Crystal; Case; Theory; Remark; Reaction threshold energy from thermochemistry at 0 K [eV]
gas-phase dissociative ionization e⁻ + Ti(C5Me5)(OMe)3 → Ti(OMe)3⁺ + C5Me5 + 2 e⁻; -; PBE0-D3(BJ)//ωB97X-D3(BJ); not checked against measurements; 9.45
gas-phase dissociative electron attachment e⁻ + Ta(NtBu)Cl → Ta(NtBu) + Cl⁻; -; r²SCAN-D4//ωB97X-D3(BJ); not checked against measurements; 1.25
the gas-phase dissociative ionization e⁻ + GaMePh → GaPh + CH3⁺ + 2 e⁻; -; r²SCAN-D4//ωB97X-D3(BJ); not checked against measurements; 11.58
e + Mg(OAc) → Mg+ + OAc- + e (ion-pair production, gas phase); -; CCSD(T)//ωB97X-D3(BJ); not checked against measurements; 8.08
CFClBr + H⁻ channel of DEA to gaseous CHFClBr; -; CCSD(T)//ωB97X-D3(BJ); not checked against measurements; 3.41
e + GaBr₃(THF) → GaBr₂(THF) + Br⁻ (dissociative attachment, gas phase); thf: tetrahydrofuran; r²SCAN-D4//ωB97X-D3(BJ); not checked against measurements; 0.48
IrCl⁻ + Cl dissociation channel of electron attachment to an isolated IrCl₂ molecule; -; B2GP-PLYP-D3(BJ)//ωB97X-D3(BJ); "not checked against measurements; a ground state's spin is unsure"; 2.03
the gas-phase ion-pair formation e⁻ + SnH2(iPr) → SnH2⁻ + iPr⁺ + e⁻; -; PBE0-D3(BJ)//ωB97X-D3(BJ); not checked against measurements; 7.53
the gas-phase dissociative electron attachment e⁻ + HC3N → NCCC + H⁻; parent molecule: cyanoacetylene; r²SCAN-D4//ωB97X-D3(BJ); not checked against measurements; 4.97
the gas-phase ion-pair formation e⁻ + SiH2(NHtBu) → SiH2⁻ + NHtBu⁺ (rearranged) + e⁻; -; r²SCAN-D4//ωB97X-D3(BJ); not checked against measurements; 7.03
gas-phase dissociative ionization e⁻ + MoO(Me-amd)2 → MoO(Me-amd) + Me-amd⁺ (rearranged) + 2 e⁻; Me-amd: N,N'-dimethylacetamidinato; ωB97M-V//ωB97X-D3(BJ); not checked against measurements; 12.88
production of CH₃⁻ plus CF₃CH₂ by dissociative attachment of a free electron to vapor-phase CF₃CH₂CH₃; parent molecule: 1,1,1-trifluoropropane; PBE0-D3(BJ)//ωB97X-D3(BJ); not checked against measurements; 3.95
the gas-phase dissociative ionization e⁻ + CFClBr → CFBr + Cl⁺ + 2 e⁻; -; ωB97M-V//ωB97X-D3(BJ); not checked against measurements; 15.54
gas-phase dissociative ionization e⁻ + SnCpMe3 → SnMe3 + Cp⁺ + 2 e⁻; -; r²SCAN-D4//ωB97X-D3(BJ); not checked against measurements; 10.46
gas-phase ion-pair dissociation e⁻ + InH(NH₃) → In(NH₃)⁺ + H⁻ + e⁻; -; PBE0-D3(BJ)//ωB97X-D3(BJ); not checked against measurements; 6.83
gas-phase dissociative electron attachment e⁻ + MoO2(NMe2) → MoO2 + NMe2⁻; -; CCSD(T)//ωB97X-D3(BJ); "not checked against measurements; some of this molecule's thresholds have a large triples correction"; 3.52